gaseous SiClBr, name: bromochlorosilylene
functional: binary-encounter-Bethe (BEB) theory on Hartree-Fock orbitals with an ωB97M-V threshold
remark: this method missed its lab check
peak total electron-impact ionization cross section: 10.3 Å²

amorphous MgSiO₃ network, one Kr atom
functional: transition-state theory on PBE0-D3(BJ) on r2SCAN+rVV10 geometries
remark: not checked against measurements; a learned potential made the glass; uncertain by an order of magnitude or more; a real film may be far more permeable; in some cells a lower path may be missing, or counted from a lower form of the glass, or one of the path's saddles is unconfirmed, so the barrier may be too low
log10 of the permeability in mol/(m s Pa) (dilute gas, 25 °C, median over 5 cells): -84.4
log10 of the permeability in mol/(m s Pa) (dilute gas, 200 °C, median over 5 cells): -58.6
log10 of the permeability in mol/(m s Pa) (dilute gas, 400 °C, median over 5 cells): -45.5
log10 of the permeability in mol/(m s Pa) (dilute gas, 900 °C, median over 5 cells): -32.2

zinc-blende InP (F-43m), Sb on In's site, net spin 0 μB at charge +2 and 1 μB at charge +1
functional: HISS
remark: such values missed their lab check
vertical emission energy if radiative (electron capture at charge +2): 0.32 eV
vertical photoionization energy (electron release from charge +1): 0.94 eV
vertical emission energy if radiative (hole capture at charge +1): 0.79 eV
vertical photoionization energy (hole release from charge +2): 1.40 eV

β-Ga₂O₃, pair made of a vacant O site and S replacing O (Va_O–S_O), at O sites with 3 Ga neighbors (average 1.91 Å) and 3 Ga neighbors (average 1.91 Å), spin moment 0 μB in the +2 charge state and 1 μB in the +1 charge state, with the +2 charge state in a metastable structure
functional: r²SCAN
remark: one charge is never the lowest (negative U)
mass-weighted displacement ΔQ between the charge states (+2/+1): 7.33 amu^½ Å
largest displacement of an atom between the charge states (+2/+1): 0.80 Å

Cr(CO)₄(PF₃)⁻(g) → Cr(CO)₄(g) + PF₃⁻(g)
functional: ωB97M-V//ωB97X-D3(BJ)
remark: not checked against measurements
dissociation energy at 0 K: 4.01 eV

one-SH-one-H-per-dimer Ge(100)-(2×1) with all SH on the same side of the row, etch step (*Ge)2(*GeH)Ge(SH) + HF(g) + HF(g) → (*Ge)2GeF(SH) + *GeH2 + HF(g) (HF breaking the Ge-Ge dimer bond, with a second HF as the proton's relay), at the site Ge, initially S at 2.26 Å and Ge at 2.45, 2.46, 2.50 Å, surface cell of 1.28 nm²
functional: transition-state theory on r2SCAN+rVV10
remark: this method missed its lab check on barriers; the relay never takes the proton
log10 of the rate constant of crossing the barrier in s⁻¹ (from the adsorbed state, 25 °C): -14.6
log10 of the rate constant of crossing the barrier in s⁻¹ (from the adsorbed state, 250 °C): -2.6
log10 of the rate constant of crossing the barrier in s⁻¹ (from the adsorbed state, 600 °C): 3.8

hydroxylated monoclinic ZrO2(001), with 7.5 bridging OH per nm², band of the bend of OH bonded to two Zr (the 2nd highest in wavenumber of 3 such; 4 modes per cell) at the reacting site before the step O-H* + HfCl4 → O-HfCl3* + HCl, 1.1 nm² cell
functional: GGA-PBEsol
remark: not checked against measurements
infrared intensity (per cell, field normal to the surface): 75 km/mol

third transition structure of acid hydrolysis by H₃O⁺ of the Si-O bond of SiF₃-OSiH₃ (SiO₂ cluster model) in water, 6 further explicit waters, etchant at 1 mol/L, associative path; at this point: H transfer
functional: B3LYP-D4/C-PCM
Si-O distance (bond to the leaving group): 1.848 Å
magnitude of the imaginary frequency: 244 cm-1

La in place of Hf at the 180° domain wall on (010) in polar orthorhombic (Pca21) HfO2, with the tetragonal pattern reversed and the polar layers in register, which is locally Pbca, at -2% biaxial strain across the polar axis, charge -1, defect at (0, 0, 0) of the non-polar parent's cell, one defect per 52 Å² of wall, wall moving with oxygen crossing the cation plane
functional: LDA on r2SCAN+rVV10 geometries
remark: not checked against measurements
barrier for the same area of wall without the defect: 0.775 eV

GeAsSe (Pnna), interstitial Si
functional: HSE
remark: a lower state may be missing; a charge may not be stable; this method missed its lab check
transition level above valence band (+4/+2): 0.08 eV

amorphous In-Ga-Zn oxide (In:Ga:Zn = 2:1:3), O atom (neighbours Ga at 1.84 Å (which has 4 O), Zn at 1.87 Å (4 O), In at 2.19 Å (6 O); 2.65 Å from the defect) at an O vacancy (charge +2; the missing O was bonded to 2 In and 1 Zn; nearest metals In at 2.3 Å, In at 2.5 Å, Zn at 2.8 Å, Ga at 2.9 Å and Ga at 3.0 Å)
functional: HSE06 ΔSCF on r2SCAN geometries
remark: not checked against measurements; a learned potential made the glass; without the cell's charged background, about 0.2 eV higher per unit of positive charge
core-level O 1s binding-energy shift (relative to its element's mean in the defect-free film): 0.35 eV

HfO₂ with an interfacial layer of SiO₂ on Si₀.₇₅Ge₀.₂₅(001) strained to match silicon, Si atom (bonded to 1 H at 1.46 Å and 3 O at 1.63 Å; bonded to the added H; 2.1 Å into the amorphous SiO2 from the Si0.75Ge0.25/SiO2 interface at the channel's lower face) at interstitial H (charge -1; 2.0 Å into the amorphous SiO2 from the Si0.75Ge0.25/SiO2 interface at the channel's lower face) in a stack
functional: r2SCAN ΔSCF on HSE06 geometries
remark: atoms' shifts narrowly missed their lab check; one small model of the interface; the alloy is an ordered stand-in; atoms move off their sites; the frozen core made Si's shifts 12% too large in test molecules
core-level Si 2p binding-energy shift (relative to the same atom without the defect): -1.48 eV

GaN(10-10) with each topmost Ga capped by one NH₂ and each topmost N by one H, etch step *NH + HF(g) → F (held as an anion, near the surface but with no covalent bond to it) + *NH-H (HF splitting its H-F bond), supercell cross-section 0.99 nm²
functional: RPBE//r2SCAN+rVV10
remark: not checked against measurements; other bonds change too
reaction energy (from the separated reactants to the product): -0.73 eV

amorphous In-Ga-Zn oxide (In:Ga:Zn = 5:1:6), Zn atom (with a share of the trapped electrons; neighbours O at 1.97, 2.01 and 2.16 Å; nearest metal In at 2.71 Å; 1.57 Å from the defect) at an O vacancy (charge 0; the missing O was bonded to 3 In and 1 Zn; nearest metals Zn at 1.6 Å, In at 2.1 Å, In at 2.3 Å, In at 2.8 Å and In at 2.9 Å)
functional: LAK ΔSCF on r2SCAN geometries
remark: not checked against measurements; a learned potential made the glass
core-level Zn 2p binding-energy shift (relative to its element's mean in the defect-free film): 0.30 eV

MgCp2 adsorbed on bare hexagonal La2O3(0001), coverage 0.83 × 10¹⁴ cm⁻², molecular state
functional: r2SCAN+rVV10
remark: partly dissociated, with a bond stretched by over 18%
shortest bond from adsorbate C to surface La: 2.90 Å
shortest bond from adsorbate Mg to surface O: 1.90 Å
largest change in Mg-C bond length on adsorption: 2.293 Å
largest change in C-H bond length on adsorption: 0.014 Å
largest change in C-C bond length on adsorption: -0.013 Å

clean Au(111) single-crystal surface, ordered monolayer of the carboxylic acid C11H5F17O2 (R-COOH → RCOO* + ½ H2, R = 1H,1H,2H,2H-perfluorodecyl), coverage 2.75 molecules nm⁻², 1 per surface cell
functional: BEEF-vdW on rev-vdW-DF2 geometries
remark: this kind of calculation missed its lab check; such changes were mostly too negative; without the herringbone reconstruction
change in work function on coating: 0.42 eV

an extra Rh atom in amorphous Ge2As3Se5, charge 0, mean over cells
functional: r²SCAN
remark: a learned potential made the glass
Bader charge of Rh (at the transition state of migration): -0.02 e
net spin moment (at the transition state of migration): 1 μB
distance from Rh to its nearest atom (at the transition state of migration): 2.28 Å
strain energy of the glass (at the transition state of migration): 0.38 eV

non-crystalline In-Zn oxide of metal composition In:Zn = 1:2, In atom (bonded to 6 O at 2.12 to 2.37 Å), sample 3, generated by quenching, no defect introduced
functional: r²SCAN
remark: such values missed their lab check, which had only other elements; a learned potential made the glass
quadrupole coupling C_Q of ¹¹⁵In: 184 MHz
field-gradient asymmetry η: 0.56

the reaction MoOCl3* + B* → MoOCl2* + BCl* on Mo(110) precovered with 23.2 B per nm², 1.12 nm² cell
functional: harmonic transition-state theory on rev-vdW-DF2
remark: this method missed its lab check on clean surfaces' barriers; may be too fast, as any rise to the separated fragments isn't counted
log10 of the forward rate constant in s⁻¹ (200 °C, per site at unit coverages): 4.2
log10 of the forward rate constant in s⁻¹ (300 °C, per site at unit coverages): 5.8
log10 of the forward rate constant in s⁻¹ (400 °C, per site at unit coverages): 6.9

aqueous Si–O hydrolysis (cluster: Si(OSiH₃)₃-OH, model for: SiO₂, reagent: H2O, assisting species: H₂SO₄), associative mechanism, 3 additional explicit waters, preformed etchant complex at 1 mol/L
functional: B3LYP-D4/C-PCM
remark: this method missed its lab check
Gibbs energy rise at 25 °C (between the two points that set ωB97M-V's barrier): 70.6 kJ/mol

zinc-blende GaSb (F-43m), Sc on Ga's site, charge 0, atom: Sb with 3 Ga at 2.64 to 2.65 Å and 1 Sc at 2.81 Å, 2.8 Å from the defect
functional: r²SCAN
Bader charge of Sb (ground state): -0.66 e
change in the Bader charge of Sb (from the perfect crystal): -0.35 e

amorphous SiO₂ surface carrying 4.1 × 10¹⁴ OH/cm², band of the Si-O stretch of O bonded to Hf and Si (mixed with the Hf-O stretch of O bonded to Hf and Si; one mode per cell) at the reacting site before the step O-H* + O-HfI3* → (O)2HfI2* + HI (earlier: HfI4 binds at O-H and loses I as HI), supercell cross-section 1.5 nm²
functional: rev-vdW-DF2
remark: one small patch, and a learned potential made the glass
mean length of the stretching bonds: 1.605 Å

adsorbed Ta(CH₃)₃Cl₂ on Si-terminated TaSi₂(10-12) carrying 7.9 pre-adsorbed Cl per nm², cell cross-section 1.53 nm^2
functional: r2SCAN+rVV10//rev-vdW-DF2
remark: the same calculation in rev-vdW-DF2 missed its lab check on clean surfaces; the surface itself rearranges; the layer rearranges into a lower form than its reference; may include a further rebuilding of the surface; it binds differently on the clean surface
change in adsorption energy from the clean surface (positive if weaker): 0.80 eV

amorphous form of InGaZnO₄, Ga atom (bonded to 4 O; 2.45 Å from the defect) at interstitial H (charge +1; as a hydroxyl; nearest metals Ga at 2.5 Å, Ga at 2.5 Å, In at 2.8 Å, In at 2.8 Å and Ga at 3.2 Å)
functional: HSE06 on r2SCAN geometries
remark: such values missed their lab check; a learned potential made the glass; includes a lasting rearrangement of the glass
quadrupole coupling C_Q of ⁷¹Ga: -26.2 MHz

tetragonal HfO₄Si (I4₁/amd), pair made of a vacant Si site and Ti replacing Hf (Va_Si–Ti_Hf), charge -1, spin 1/2, about C2v symmetry, nucleus: Hf with 8 O at 2.10 to 2.26 Å, 4.78 Å from the atom with the most spin, mean of 2 alike
functional: r2SCAN on HSE06 geometries
net spin on the atom (in its Voronoi cell): -0.001 electrons

formation of CH₃B(CH₃)SiF₂CH₃ from B(CH₃)₃ and SiF₂ via gas-phase insertion
functional: ωB97X-D3(BJ)
B-C distance (reacting bond in the first reactant): 1.58 Å
B-C Mayer bond order (reacting bond in the first reactant): 1.19
Hirshfeld charge on the B in the first reactant: 0.20 e

(11-20) face of 4H-SiC terminated by hydrogen, reaction SiH4(g) + H* → SiH3* + H2(g) (exchange with a surface group; the molecule's Si atom gives one of its own H atoms to the leaving group, and takes the surface's) at a surface Si atom, slab area 1.07 nm² per cell
functional: r2SCAN+rVV10
remark: the saddle covers only part of the step
zero-point correction to the activation barrier (from the adsorbed state): -0.12 eV
zero-point correction to the transition-state energy (relative to the separated reactants): -0.09 eV

Al₂O₃-covered, cation-terminated In₀.₅Ga₀.₅As(001), O vacancy (charge 0; 1.7 Å into the amorphous Al2O3 from the interface; nearest its centre are O at 1.6 Å, Al at 1.7 Å and Al at 1.9 Å) in a stack
functional: PBEsol on HSE06 geometries
remark: atoms' shifts narrowly missed their lab check; one small model of the interface; the alloy is an ordered stand-in; includes a wider rearrangement of the stack; its carriers may lie in a trap of the stack's own
initial-state O 1s binding-energy shift caused by the defect (one atom 1.6 Å from the defect's centre): 1.98 eV
initial-state Al 2p binding-energy shift caused by the defect (one atom 1.7 Å from the defect's centre): 0.86 eV
initial-state Al 2p binding-energy shift caused by the defect (one atom 1.9 Å from the defect's centre): 0.85 eV
initial-state O 1s binding-energy shift caused by the defect (one atom 2.3 Å from the defect's centre, the 3rd highest in value of 3 sorts there): -0.91 eV
initial-state O 1s binding-energy shift caused by the defect (one atom 2.3 Å from the defect's centre, the 2nd highest in value of 3 sorts there): 0.11 eV
initial-state O 1s binding-energy shift caused by the defect (one atom 2.3 Å from the defect's centre, the highest in value of 3 sorts there): 1.41 eV

amorphous As₂Se₃ network, reaction As-Se + HCl → As-Cl + H-Se of one molecule with one As-Se bond, one site chosen for a low-lying TS, d(As–Se) = 2.42 Å, ∠As–Se–As = 105°, 3 Se on the attacked As, 2 As on the leaving Se
functional: PBE0-D3(BJ) on r2SCAN+rVV10 geometries
remark: a learned potential made the glass
computed gap of the cell at Γ (before the molecule comes): 2.40 eV
computed gap of the cell at Γ (with the molecule beside it, before it reacts): 2.38 eV

cubic Ni (Fm-3m), (301) surface plane, vicinal to (100), no surface reconstruction
functional: RPBE on rescaled PBEsol geometries
remark: not checked against measurements
work function: 4.38 eV
lab value: Ni (Fm-3m): work function = 5.15 eV (clean metal electrode)

Si₃N₄/Si(001) stack, Si vacancy (charge -2; 9.3 Å into the Si from the interface; nearest its centre are Si at 1.2 Å, Si at 2.1 Å and Si at 2.1 Å) in a stack
functional: PBEsol on HSE06 geometries
remark: atoms' shifts narrowly missed their lab check; one small model of the interface
initial-state Si 2p binding-energy shift caused by the defect (one atom 1.2 Å from the defect's centre): 0.41 eV
initial-state Si 2p binding-energy shift caused by the defect (mean over 2 atoms 2.1 Å from the defect's centre): -0.56 eV
initial-state Si 2p binding-energy shift caused by the defect (one atom 2.2 Å from the defect's centre): -0.66 eV
initial-state Si 2p binding-energy shift caused by the defect (mean over 2 atoms 3.5 Å from the defect's centre): -0.51 eV
initial-state Si 2p binding-energy shift caused by the defect (one atom 3.6 Å from the defect's centre, the lower in value of 2 sorts there): -0.72 eV
initial-state Si 2p binding-energy shift caused by the defect (mean over 2 atoms 3.6 Å from the defect's centre, the higher in value of 2 sorts there): -0.31 eV

gaseous YCl3(NMe3)⁺, doublet, in loosely held pieces, cation of: trichloro(trimethylamine)yttrium
functional: ωB97X-D3(BJ)
zero-point energy: 3.372 eV